DFT results

Calculations on a neutral Sc vacancy in ScPt3Al2 [P63/mmc] (48-atom cell, from the pure elements) with MACE-MPA-0 (machine-learned potential) yield an energy of formation of 3.61 eV.
Calculations on a Si_i⁰ center in Ba3Ga4Si2 [C2/m] (pure-element reservoirs, 27-atom supercell) with BEEF-vdW (remark: doubtful: it includes the strain energy of another functional's geometry) yield an energy of formation of 1.20 eV.
With DFT-PBEsol, we obtain for a V_Pd⁰ center (4-fold site) in AgPd2AuO4 [P2/m] (pure-element reservoirs, 24-atom supercell) an energy of formation of 2.01 eV.
Calculations on a Tl_Sc⁰ center in Sc3TlB [Pm-3m] (pure-element reservoirs, 35-atom supercell) with DFT-r2SCAN yield an energy of formation of 1.17 eV.
With DFT-HSE06, we obtain for a Ta_Nb⁰ center (6-fold site) in TaNbN2 [P321] (pure-element reservoirs, 36-atom supercell) (remark: doubtful: it includes the strain energy of another functional's geometry) an energy of formation of -0.05 eV.
With DFT-r2SCAN, we obtain for an Y_Ba⁰ center (site 1 of 2) in Ba3Y2MoO9 [P-3m1] (pure-element reservoirs, 30-atom supercell) an energy of formation of 1.82 eV.
Calculations on a Si_C⁰ center (site 2 of 2) in Ge2Si3C3 [Amm2] (pure-element reservoirs, 32-atom supercell) with PET-OMat-S (machine-learned potential) yield an energy of formation of 0.53 eV.
With r²SCAN+SOC, we obtain for a V_Al⁰ center in Hf3Au2CuAl3 [P31m] (pure-element reservoirs, 27-atom supercell) (remark: doubtful: it includes the strain energy of another functional's geometry) an energy of formation of 2.44 eV.
With HSE06+D3(BJ), we obtain for a H_i⁰ center in Ta2NbWS8 [P-6m2] (pure-element reservoirs, 36-atom supercell) (remark: doubtful: it includes the strain energy of another functional's geometry) an energy of formation of -0.76 eV.
Calculations on a neutral Te vacancy in Hf6PtTe2 [P31m] (27-atom cell, from the pure elements) with OFR2 (remark: doubtful: it includes the strain energy of another functional's geometry) yield an energy of formation of 3.85 eV.
Calculations on a V_Mg⁰ center (6-fold site) in Mg3Ni4P4 [C2/m] (pure-element reservoirs, 33-atom supercell) with DFT (LDA) (remark: doubtful: it includes the strain energy of another functional's geometry) yield an energy of formation of 1.39 eV.
With r²SCAN+D4, we obtain for a V_O⁰ center (site 1 of 4) in MgCd3Zn2O6 [R3] (pure-element reservoirs, 24-atom supercell) an energy of formation of 2.55 eV.
Calculations on a neutral O interstitial in MoAl2 [Cmcm] (36-atom cell, Al-rich) with DFT-HSE06 (remark: doubtful: it includes the strain energy of another functional's geometry) yield an energy of formation of -0.81 eV.
Calculations on a H_i⁰ center in PbCl2-type CaF2 (supercell of 24 atoms, under calcium-rich conditions) with DFT-HSE06 yield an energy of formation of 3.40 eV.
With r²SCAN+SOC, we obtain for a V_Nb⁰ center in Ti2NbRh3 [P4/mmm] (pure-element reservoirs, 24-atom supercell) (remark: doubtful: it includes the strain energy of another functional's geometry) an energy of formation of 2.19 eV.
Calculations on an O_i⁰ center in Sr4CaAl9 [R-3m] (pure-element reservoirs, 28-atom supercell) with r²SCAN+D3(BJ) yield an energy of formation of -4.67 eV.
With DFT-HSE06, we obtain for a V_Te⁰ center in CsLaSTe [R3m] (pure-element reservoirs, 28-atom supercell) (remark: doubtful: it includes the strain energy of another functional's geometry) an energy of formation of 4.28 eV.
With rev-vdW-DF2, we obtain for a S_Se⁰ center (site 4 of 4) in W3VS4Se4 [Cm] (pure-element reservoirs, 24-atom supercell) (remark: doubtful: it includes the strain energy of another functional's geometry) an energy of formation of -0.67 eV.
Calculations on a V_Cu⁰ center (next to 2 Cu and 10 Pd) in Pd7Cu3 [C2/m] (supercell of 30 atoms, under palladium-rich conditions) with BEEF-vdW (remark: doubtful: it includes the strain energy of another functional's geometry) yield an energy of formation of 1.01 eV.
With DFT-PBEsol, we obtain for an Al_i⁰ center in Ga3Al4P7 [R3] (pure-element reservoirs, 28-atom supercell) an energy of formation of 3.51 eV.
With DFT-r2SCAN, we obtain for a neutral Y interstitial in Y2Ru3CoSi4 [P-4m2] (30-atom cell, from the pure elements) an energy of formation of 5.79 eV.
With DFT-r2SCAN, we obtain for a neutral S interstitial in Sc8P3Te3S [R-3m] (30-atom cell, from the pure elements) an energy of formation of -4.70 eV.
With DFT-PBEsol, we obtain for a Cu_P⁰ center (site 1 of 3) in Sr2AgCu3P4 [P-4m2] (pure-element reservoirs, 30-atom supercell) (remark: doubtful: it relaxed to a cell whose proportions differ from the given one's by over 8%) an energy of formation of 0.53 eV.
Calculations on a N_Ni⁰ center in W3Ni2N [P4132] (pure-element reservoirs, 24-atom supercell) with optPBE-vdW (remark: doubtful: it includes the strain energy of another functional's geometry) yield an energy of formation of 3.28 eV.